Calculations on an O-vacancy center near the dielectric/semiconductor interface of HfO2/SiO2/s-Si0.75Ge0.25(001) (strained to Si) (2.2 Å into the amorphous SiO2 from interface 1, the upper (001) face of Si0.75Ge0.25 against SiO2, at a site bonded to 2 Si) with DFT (r2SCAN) (remark: one site in one model; one charge is only metastable; not converged with the cell's size; the same calculation in HSE06 missed its lab check) yield an ε(+2/+1) − E_VBM, Si0.75Ge0.25 of -1.44 eV and an ε(+1/0) − E_VBM, Si0.75Ge0.25 of -1.32 eV. With TASK, we obtain for V_Si near the interface of a pseudomorphic Si0.75Ge0.25 epilayer on Si(001) (3.4 Å into the Si from interface 1, at a site bonded to 4 Si) (remark: one site in one model; a nearby site is lower; a lower state of another sort isn't counted; the same calculation in HSE06 missed its lab check) an ε(0/-1) − E_VBM, Si0.75Ge0.25 of 0.36 eV.